Computed values

Task: estimate the DD-RSH-CAM result for Cl incorporated on the As sublattice (ClAs) in cubic ordered In$_{0.75}$Al$_{0.25}$As in No. 215 (ordered alloy).
Answer: shortest Cl–Al bond length, q = +2 2.39 Å, magnitude of the Cl displacement from its lattice site for defect charge +2 0.19 Å, shortest Cl–Al bond length, q = 0 2.23 Å and magnitude of the Cl displacement from its lattice site for defect charge 0 1.06 Å

Task: estimate the DD-RSH-CAM result for Cl incorporated on the P sublattice (ClP) in zinc-blende AlP in No. 216 (remark: this charge state isn't settled).
Answer: shortest Cl–Al bond length, q = 0 2.48 Å and magnitude of the Cl displacement from its lattice site for defect charge 0 0.18 Å